formula & space group & theory & result \\
\hline
cadmium hydroxide bromide (Cd(OH)Br) & No. 14 & r2SCAN+rVV10 & mass per unit volume 4.92 g/cc; formation energy with respect to competing phases -21 meV atom⁻¹; cohesive energy of the solid 3.17 eV/atom \\
MnCuKSe$_{2}$ & No. 119 & r2SCAN+rVV10 & mass per unit volume 4.71 g/cc; formation energy with respect to competing phases -20 meV atom⁻¹; cohesive energy of the solid 3.73 eV/atom \\
Co$_{6}$TiSc & No. 225 & DFT (r2SCAN) & mass per unit volume 7.61 g/cc; formation energy with respect to competing phases 124 meV atom⁻¹; cohesive energy of the solid 4.72 eV/atom; DOS at the Fermi level 0.49 per eV per atom \\
AcTcN3 & Pm-3m & r2SCAN+rVV10 & mass per unit volume 9.69 g/cc; formation energy with respect to competing phases -18 meV atom⁻¹; cohesive energy of the solid 5.81 eV/atom; DOS at the Fermi level 0.27 per eV per atom \\
W$_{2}$In$_{3}$Li$_{3}$O$_{12}$ & No. 146 & DFT (r2SCAN) & mass per unit volume 6.88 g/cc; formation energy with respect to competing phases 57 meV atom⁻¹; cohesive energy of the solid 5.24 eV/atom \\
SnMgBaSe$_{4}$ & No. 82 & r2SCAN+rVV10 & mass per unit volume 4.57 g/cc; formation energy with respect to competing phases 28 meV atom⁻¹; cohesive energy of the solid 3.92 eV/atom \\
Sb$_{2}$SiS$_{4}$F$_{4}$ & No. 5 & r2SCAN+rVV10 & mass per unit volume 3.00 g/cc; formation energy with respect to competing phases 55 meV atom⁻¹; cohesive energy of the solid 4.02 eV/atom \\
AlI$_{5}$ & No. 193 & rev-vdW-DF2 & mass per unit volume 4.32 g/cc; formation energy with respect to competing phases 167 meV atom⁻¹; DOS at the Fermi level 0.89 per eV per atom \\
HfRbF$_{5}$ & No. 63 & DFT (r2SCAN) & mass per unit volume 4.56 g/cc; cohesive energy of the solid 5.47 eV/atom \\
elpasolite YNaCs$_{2}$I$_{6}$ & - & DFT (r2SCAN) & mass per unit volume 4.10 g/cc; formation energy with respect to competing phases 5 meV atom⁻¹; cohesive energy of the solid 3.11 eV/atom \\
Al$_{3}$AuLa & No. 107 & DFT (r2SCAN) & mass per unit volume 6.63 g/cc; DOS at the Fermi level 0.24 per eV per atom \\
Ba3HfBi5 & P63/mcm & r2SCAN+rVV10 & mass per unit volume 8.71 g/cc; formation energy with respect to competing phases 22 meV atom⁻¹; cohesive energy of the solid 3.72 eV/atom; DOS at the Fermi level 0.70 per eV per atom \\
Pd$_{2}$CaLi$_{2}$ & No. 139 & DFT (PBEsol) & mass per unit volume 4.91 g/cc; DOS at the Fermi level 0.28 per eV per atom \\
Pd$_{2}$Li$_{2}$Sb & No. 166 & DFT (PBE) & mass per unit volume 7.21 g/cc; formation energy with respect to competing phases 26 meV atom⁻¹; cohesive energy of the solid 3.23 eV/atom; DOS at the Fermi level 0.42 per eV per atom \\
Pt$_{4}$Tc$_{5}$B$_{3}$ & No. 156 & DFT (r2SCAN) & mass per unit volume 14.26 g/cc; formation energy with respect to competing phases 137 meV atom⁻¹; cohesive energy of the solid 6.25 eV/atom; DOS at the Fermi level 0.90 per eV per atom \\
CaPd2CuAs & P4/nmm & r2SCAN+rVV10 & mass per unit volume 7.40 g/cc; formation energy with respect to competing phases 41 meV atom⁻¹; cohesive energy of the solid 4.32 eV/atom; DOS at the Fermi level 0.34 per eV per atom \\
CaLi$_{5}$ & No. 191 & DFT (r2SCAN) & mass per unit volume 0.82 g/cc; formation energy with respect to competing phases 32 meV atom⁻¹; cohesive energy of the solid 1.64 eV/atom; DOS at the Fermi level 0.52 per eV per atom \\
β1-InMg$_{3}$ & - & DFT (r2SCAN) & mass per unit volume 3.51 g/cc; formation energy with respect to competing phases -9 meV atom⁻¹; cohesive energy of the solid 2.00 eV/atom; DOS at the Fermi level 0.40 per eV per atom \\
ThLi$_{4}$Ge$_{2}$ & No. 166 & r2SCAN+rVV10 & mass per unit volume 5.16 g/cc; cohesive energy of the solid 3.54 eV/atom; DOS at the Fermi level 0.132 per eV per atom \\
LiSbSe$_{2}$ & No. 166 & DFT (r2SCAN) & mass per unit volume 5.12 g/cc; formation energy with respect to competing phases 19 meV atom⁻¹; cohesive energy of the solid 2.99 eV/atom \\
GaNa$_{2}$KO$_{3}$ & No. 62 & DFT (r2SCAN) & mass per unit volume 3.34 g/cc; formation energy with respect to competing phases -10 meV atom⁻¹; cohesive energy of the solid 3.87 eV/atom \\
Zr2VRe3 & R-3m & DFT (LDA) & mass per unit volume 13.32 g/cc; DOS at the Fermi level 0.80 per eV per atom \\
AgPdNa & No. 74 & DFT (r2SCAN) & mass per unit volume 6.85 g/cc; formation energy with respect to competing phases -11 meV atom⁻¹; cohesive energy of the solid 2.84 eV/atom; DOS at the Fermi level 0.28 per eV per atom \\
AcSbTe$_{3}$Se & No. 129 & r2SCAN+rVV10 & mass per unit volume 7.26 g/cc; formation energy with respect to competing phases 38 meV atom⁻¹; cohesive energy of the solid 3.79 eV/atom; DOS at the Fermi level 0.26 per eV per atom \\
CrBaS$_{2}$ & No. 129 & DFT (r2SCAN) & mass per unit volume 4.32 g/cc; formation energy with respect to competing phases 14 meV atom⁻¹; cohesive energy of the solid 4.52 eV/atom; DOS at the Fermi level 0.09 per eV per atom \\
YIn7P8 & F-43m & DFT (r2SCAN) & mass per unit volume 4.47 g/cc; cohesive energy of the solid 3.46 eV/atom \\
CoMg$_{2}$H$_{6}$ & No. 225 & DFT (r2SCAN) & mass per unit volume 2.95 g/cc; formation energy with respect to competing phases 39 meV atom⁻¹; cohesive energy of the solid 2.70 eV/atom; DOS at the Fermi level 0.12 per eV per atom \\
Tl3In3TeS2 & P31m & r2SCAN+rVV10 & mass per unit volume 7.38 g/cc; cohesive energy of the solid 3.02 eV/atom \\
Na7Pd4As & P3m1 & DFT (r2SCAN) & mass per unit volume 3.68 g/cc; formation energy with respect to competing phases 75 meV atom⁻¹; cohesive energy of the solid 2.43 eV/atom; DOS at the Fermi level 0.51 per eV per atom \\
TlPdPS4 & I4/mcm & r2SCAN+rVV10 & mass per unit volume 4.18 g/cc; formation energy with respect to competing phases 11 meV atom⁻¹; cohesive energy of the solid 3.67 eV/atom \\
Sr$_{2}$(C$_{2}$HO$_{4}$)$_{2}$(C$_{2}$O$_{4}$)·2H$_{2}$O & No. 14 & DFT (r2SCAN) & mass per unit volume 2.59 g/cc; formation energy with respect to competing phases 54 meV atom⁻¹; cohesive energy of the solid 5.21 eV/atom \\
CeNCl & No. 129 & DFT (r2SCAN) & mass per unit volume 5.78 g/cc; formation energy with respect to competing phases -56 meV atom⁻¹; cohesive energy of the solid 5.51 eV/atom \\